First-principles data

At the PBEsol ΔSCF on r2SCAN+rVV10 geometries level, a C atom (bonded to 2 H, O and C; one of 4 alike) of intact adsorbed Si(OEt)4 on bare MgO(100) (coverage 0.71 per nm²) (remark: its lab check passed, but had no case like this) shows a C 1s core-level binding energy (CLBE, from the surface's pre-adsorption vacuum level, aligned to one measured peak) of 290.93 eV.

According to DFT-r2SCAN, an O atom (bonded to 2 In and 1 Ga; 3.51 Å from the defect) at interstitial H (charge +1; as a hydroxyl; nearest metals In at 2.5 Å, Ga at 2.5 Å, Zn at 2.9 Å, In at 2.9 Å and In at 3.1 Å) in amorphous 5:1:3 indium-gallium-zinc oxide (remark: not checked against measurements; a learned potential made the glass; includes a lasting rearrangement of the glass; without the cell's charged background, about 0.2 eV higher per unit of positive charge; with the core hole its sign may differ) has an initial-state ΔBE(O 1s) vs. the O mean in the defect-free film of -0.30 eV and an initial-state ΔBE(O 1s) vs. the same atom without the defect of 0.14 eV.